Cleavage fracture on a (100) plane decorated with La_Mo substitutional defects in Mo [Im-3m, cubic] (2.52 La atoms/nm² (1 per 4 primitive surface cells), charge-neutral supercell, cleaved between atomic layers 1.58 Å apart) was studied in r²SCAN (remark: not checked against measurements; r2SCAN probably overstates the clean faces' magnetism), where its change in the work of rigid separation from the pure host value, per lanthanum atom equals -3.69 eV, its critical cleavage stress σ_c for rigid separation equals 32.7 GPa and its change in peak cohesive stress (σ_max − σ_max,pure)/σ_max,pure equals -23.7 %.